Simulation summary

compound & symmetry & theory & result \\
\hline
Al$_{4}$Sb$_{3}$As & #215 & r2SCAN and r2SCAN+rVV10 & ion-clamped dielectric constant 9.79; ionic permittivity 1.51; index of refraction 3.13; birefringence 0.000; sub-bandgap reflectance 0.266; α$_{e}$ 39.1 Å³ per formula unit \\
beta-technetium(III) chloride & - & PBEsol+U & ion-clamped dielectric constant 3.91; ionic permittivity 0.78; index of refraction 1.98; birefringence 0.415; sub-bandgap reflectance 0.108; α$_{e}$ 12.0 Å³ per formula unit \\
β-nickelous oxalate & - & r2SCAN+U and HSE06 & ion-clamped dielectric constant 3.16; ionic permittivity 2.76; index of refraction 1.78; birefringence 0.276; sub-bandgap reflectance 0.078; α$_{e}$ 6.88 Å³ per formula unit \\
FeTeO$_{3}$F & #14 & HSE06 & ion-clamped dielectric constant 4.17; index of refraction 2.04; birefringence 0.181; sub-bandgap reflectance 0.117; α$_{e}$ 9.90 Å³ per formula unit \\
inverse weberite ZnFeF$_{5}$·2H$_{2}$O & - & r2SCAN+U and HSE06 & ion-clamped dielectric constant 2.28; ionic permittivity 5.59; index of refraction 1.51; birefringence 0.030; sub-bandgap reflectance 0.041; α$_{e}$ 9.30 Å³ per formula unit \\
Nb$_{4}$CaO$_{11}$ & #182 & r2SCAN & ion-clamped dielectric constant 5.51; ionic permittivity 155; index of refraction 2.35; birefringence 0.071; sub-bandgap reflectance 0.162; α$_{e}$ 29.6 Å³ per formula unit \\
Mo$_{2}$LaSrO$_{8}$ & #82 & r2SCAN+U and HSE06 & ion-clamped dielectric constant 4.03; ionic permittivity 9.22; index of refraction 2.01; birefringence 0.034; sub-bandgap reflectance 0.112; α$_{e}$ 20.7 Å³ per formula unit \\
AuK$_{3}$Ge$_{4}$ & #59 & r2SCAN & ion-clamped dielectric constant 8.77; ionic permittivity 4.12; index of refraction 2.96; birefringence 1.478; sub-bandgap reflectance 0.245; α$_{e}$ 41.9 Å³ per formula unit \\
NiCa$_{4}$O$_{6}$ & #167 & r2SCAN+U & ion-clamped dielectric constant 4.96; ionic permittivity 10.8; index of refraction 2.23; birefringence 0.046; sub-bandgap reflectance 0.145; α$_{e}$ 18.0 Å³ per formula unit \\
Zn5Se4S & R3m & HSE06 & ion-clamped dielectric constant 5.84; index of refraction 2.42; birefringence 0.003; sub-bandgap reflectance 0.172; α$_{e}$ 32.6 Å³ per formula unit \\
MnBaF$_{5}$ & #19 & r2SCAN+U and HSE06 & ion-clamped dielectric constant 2.45; ionic permittivity 6.37; index of refraction 1.57; birefringence 0.030; sub-bandgap reflectance 0.049; α$_{e}$ 7.76 Å³ per formula unit \\
Pr4O4(PO4)Cl & Pmn21 & r2SCAN & ion-clamped dielectric constant 3.67; ionic permittivity 13.6; index of refraction 1.92; birefringence 0.095; sub-bandgap reflectance 0.099; α$_{e}$ 25.4 Å³ per formula unit \\
GaInBa$_{2}$S$_{5}$ & #36 & r2SCAN and r2SCAN+rVV10 & ion-clamped dielectric constant 5.45; ionic permittivity 8.47; index of refraction 2.33; birefringence 0.113; sub-bandgap reflectance 0.160; α$_{e}$ 32.4 Å³ per formula unit \\
Fe$_{4}$Cu$_{3}$TbO$_{12}$ & #204 & HSE06 & ion-clamped dielectric constant 7.81; index of refraction 2.79; birefringence 0.000; sub-bandgap reflectance 0.224; α$_{e}$ 33.1 Å³ per formula unit \\
MnInO$_{3}$ (indium manganite) & #185 & r2SCAN+U and HSE06 & ion-clamped dielectric constant 4.90; ionic permittivity 11.1; index of refraction 2.21; birefringence 0.106; sub-bandgap reflectance 0.143; α$_{e}$ 7.82 Å³ per formula unit \\
In7GaO12 & C2/c & r2SCAN & ion-clamped dielectric constant 4.30; ionic permittivity 6.60; index of refraction 2.07; birefringence 0.003; sub-bandgap reflectance 0.122; α$_{e}$ 31.7 Å³ per formula unit \\